Simulation summary

| formula | space group | case | method | electron effective mass m* [m₀] |
|---|---|---|---|---|
| C6H11NO2 | Pna21 | at 2 GPa | HSE06+D3 | 1.75 |